Computed values

crystal	symmetry	case	functional	result
Mn2FePb3	Cmmm	-	DFT-LDA	Hill-averaged Poisson ratio 0.276; longitudinal sound speed in the polycrystalline material 4.012 km s⁻¹; speed of sound (shear waves, polycrystal) 2.232 km s⁻¹; Debye temperature from elastic constants 280.1 K
cubic SiF₄	I4̄3m, cubic	-	HSE06+D3	Hill-averaged Poisson ratio 0.306
cubic GeP₂	Pa3̄, cubic	-	GGA-PBEsol	Hill-averaged Poisson ratio 0.255; longitudinal sound speed in the polycrystalline material 6.059 km s⁻¹; speed of sound (shear waves, polycrystal) 3.475 km s⁻¹; Debye temperature from elastic constants 443.4 K
LiAlC4N4	P-43m	-	HSE	Hill-averaged Poisson ratio 0.430; longitudinal sound speed in the polycrystalline material 5.326 km s⁻¹; speed of sound (shear waves, polycrystal) 1.870 km s⁻¹; Debye temperature from elastic constants 229.4 K
cubic TiMo₄In	F4̄3m, cubic	-	GGA-PBEsol	Hill-averaged Poisson ratio 0.337; longitudinal sound speed in the polycrystalline material 5.699 km s⁻¹; speed of sound (shear waves, polycrystal) 2.828 km s⁻¹; Debye temperature from elastic constants 368.9 K
rhombohedral KZnN₃O₆	R3, rhombohedral	cell parameters taken from KCdN₃O₆	SevenNet-l3i5 (machine-learned potential)	Hill-averaged Poisson ratio 0.370; longitudinal sound speed in the polycrystalline material 2.585 km s⁻¹; speed of sound (shear waves, polycrystal) 1.173 km s⁻¹; Debye temperature from elastic constants 160.6 K
cubic LiAg₂	Fd3̄m, cubic	-	DFT-LDA	Hill-averaged Poisson ratio 0.310; longitudinal sound speed in the polycrystalline material 4.219 km s⁻¹; speed of sound (shear waves, polycrystal) 2.212 km s⁻¹; Debye temperature from elastic constants 280.5 K
orthorhombic Al₄As₃Sb	I2₁2₁2₁, orthorhombic	-	GGA-PBEsol	Hill-averaged Poisson ratio 0.271; empirical-model Hv 5.441 GPa; longitudinal sound speed in the polycrystalline material 5.442 km s⁻¹; speed of sound (shear waves, polycrystal) 3.052 km s⁻¹; Debye temperature from elastic constants 348.7 K
cubic Ba₃TiO₅	P4̄3m, cubic	-	r²SCAN	Hill-averaged Poisson ratio 0.365; longitudinal sound speed in the polycrystalline material 4.546 km s⁻¹; speed of sound (shear waves, polycrystal) 2.097 km s⁻¹; Debye temperature from elastic constants 260.7 K
NbRu2In	Fm-3m	-	vdW-DF-cx	Hill-averaged Poisson ratio 0.301; longitudinal sound speed in the polycrystalline material 5.880 km s⁻¹; speed of sound (shear waves, polycrystal) 3.139 km s⁻¹; Debye temperature from elastic constants 415.3 K
cubic WMg₆	Fm3̄m, cubic	-	GGA-PBEsol	Hill-averaged Poisson ratio 0.293; longitudinal sound speed in the polycrystalline material 5.032 km s⁻¹; speed of sound (shear waves, polycrystal) 2.721 km s⁻¹; Debye temperature from elastic constants 324.8 K
cubic ScAgCu₄	F4̄3m, cubic	-	r²SCAN	Hill-averaged Poisson ratio 0.342; longitudinal sound speed in the polycrystalline material 4.884 km s⁻¹; speed of sound (shear waves, polycrystal) 2.394 km s⁻¹; Debye temperature from elastic constants 333.2 K
cubic BaSrHgSi	F4̄3m, cubic	-	r²SCAN	Hill-averaged Poisson ratio 0.232; longitudinal sound speed in the polycrystalline material 3.317 km s⁻¹; speed of sound (shear waves, polycrystal) 1.960 km s⁻¹; Debye temperature from elastic constants 204.0 K
cubic KSbF₆	Fm3̄m, cubic	-	GGA-PBEsol	Hill-averaged Poisson ratio 0.346
cubic TaRh₃B	Pm3̄m, cubic	-	r²SCAN	Hill-averaged Poisson ratio 0.435
cubic Ti₃HfO	Pm3̄m, cubic	-	HSE	Hill-averaged Poisson ratio 0.260; longitudinal sound speed in the polycrystalline material 6.017 km s⁻¹; speed of sound (shear waves, polycrystal) 3.426 km s⁻¹; Debye temperature from elastic constants 459.5 K